Simulation summary

Calculations on a Ga atom (bonded to 3 N at 1.87 to 2.10 Å and 1 Si at 2.47 Å; 1.8 Å from the defect's centre; 1.1 Å into the Al0.25Ga0.75N from the interface at the N face (000-1) of Al0.25Ga0.75N) at an N vacancy (charge -1; 0.8 Å into the Al0.25Ga0.75N from the interface at the N face (000-1) of Al0.25Ga0.75N) in a stack of Si3N4 on the polar faces of Al0.25Ga0.75N with HSE06 ΔSCF (remark: atoms' shifts narrowly missed their lab check; one small model of the interface) yield a ΔEB(Ga 2p) with respect to the mean EB inside the Al0.25Ga0.75N without the defect of -0.85 eV.